Computed values

pristine Cu(110), reaction Ru(EtCp)2 → C14H17Ru* + H* (by C-H scission; Ru(EtCp)2 = bis(ethylcyclopentadienyl)ruthenium), A = 1.08 nm², P = 10 Pa by transition-state theory on optB88-vdW//r2SCAN+rVV10 (remark: r2SCAN+rVV10 missed its lab check on sticking probabilities; assumes that the H is carried off; crowded by its periodic images) → log10 of the net rate per site in s⁻¹, ignoring competing reactions (150 °C) 1.6, log10 of the net rate per site in s⁻¹, ignoring competing reactions (250 °C) 1.2, log10 of the net rate per site in s⁻¹, ignoring competing reactions (350 °C) 0.9, log10 of the net rate per site in s⁻¹, ignoring competing reactions (450 °C) 0.7
a-SiO₂ with a surface OH coverage of 4.1 per nm², bis(ethylcyclopentadienyl)ruthenium adsorbed on a full inhibitor layer of phenol (bound by phenol + OH* → C6H5O* + H2O; 4.1 per nm²), less one molecule per cell,, A = 1.45 nm², P = 10 Pa by transition-state theory on ωB97M-V//r2SCAN+rVV10 (remark: not checked against measurements; one patch of a glass that a learned potential made; the slab has a lower form; with estimated vibrations) → log10 of the equilibrium fractional coverage by the intact molecule, ignoring reactions (250 °C) -4.8
OH-terminated monoclinic HfO₂(-111) (2.3 terminal and 2.3 bridging OH nm⁻²), reaction MoF6 → MoF5* + F*, A = 1.31 nm², P = 10 Pa by transition-state theory on rev-vdW-DF2//r2SCAN+rVV10 (remark: this method missed its lab check on sticking probabilities; a higher saddle may lie on the way; an unconfirmed saddle; from a constrained structure, not a true saddle; includes a rearrangement of the surface; other bonds change too; the adsorbed and transition states count from slightly different forms of the surface; the adsorbed molecule has a nearly broken bond) → log10 of the rate constant of the reaction from the adsorbed state in s⁻¹ (250 °C) 6.5
pristine W(110), reaction [C4H10O3Si]H* + Hf(NMe2)4 → [C4H10O3Si]Hf(NMe2)3* + HNMe2 (Hf(NMe2)4 = tetrakis(dimethylamido)hafnium) at a full inhibitor layer of butyltrihydroxysilane (bound by Si(nBu)(OH)3 → SiC4H11O3* + ½ H2; 5.4 per nm²), less one molecule per cell,, in-plane cell area 1.48 nm² by r2SCAN+rVV10 (remark: the reference layer relaxed to a lower form) → reacting H-N distance at the transition state 1.06 Å, reacting Hf-O distance at the transition state 3.18 Å, reacting O-H distance at the transition state 1.62 Å, reacting Hf-N distance at the transition state 2.28 Å
fluorine-terminated TiN(111) with fluorine on every site that the next nitrogen layer would occupy, reaction F* + Hf(NMe2)4 → NMe2* + HfF(NMe2)3 (Hf(NMe2)4 = tetrakis(dimethylamido)hafnium), in-plane cell area 0.93 nm² by RPBE//r2SCAN+rVV10 (remark: not checked against measurements; the gaseous product is hardly bound there; the product isn't quite the equation's) → reaction energy (from the separated reactants to the adsorbed products) 3.18 eV
pristine Ru(0001), reaction C4H7O2* + H2O → nPrCOOH + OH* at a full inhibitor layer of butanoic acid (bound by nPrCOOH → C4H7O2* + ½ H2; 6.3 per nm²), in-plane cell area 1.57 nm² by r2SCAN+rVV10 (remark: this method missed its lab check on layers' densities and losses; includes a rearrangement of the surface; the saddle may be that of another motion) → activation barrier (from the adsorbed state) 1.12 eV
β-Si3N4(0001) with 6.0 OH and 6.0 NH per nm², carrying the product of O-H* + Mo(C6H6)2 → O-Mo(C6H6)(C6H6·H)*, reaction Mo(C6H6)(C6H6·H)* + H2 → Mo(C6H6·H)(H2)* + C6H6 (with the co-reactant's H-H bond parted), A = 1.50 nm², P = 10 Pa by transition-state theory on optB88-vdW//r2SCAN+rVV10 (remark: not checked against measurements; a lower path may exist; a structure isn't fully relaxed; its electronic state is in doubt; the saddle may be that of another motion; the slab has a lower form) → Arrhenius activation energy of the reaction from the adsorbed state (250 °C) 0.88 eV, log10 of the rate constant of the reaction from the adsorbed state in s⁻¹ (250 °C) 3.7, log10 of the reverse rate constant in s⁻¹ (250 °C) 3.9, log10 of the reaction probability per collision (250 °C) -8.9